Calculated properties

h-BN (P63/mmc), Al on B's site next to B on N's site, at the measured lattice, charge +3, spin 1/2, about Cs symmetry, nucleus: B with 3 N at 1.43 to 1.55 Å, 2.47 Å from the atom with the most spin / DD-PBE0 on HSE06 geometries / isotropic hyperfine parameter a for ¹¹B 13.0 MHz / ¹¹B anisotropic hyperfine constant b (A∥ = a + 2b) -0.99 MHz / CQ(¹¹B) 3.59 MHz / atomic spin population (Voronoi partitioning) 0.027 electrons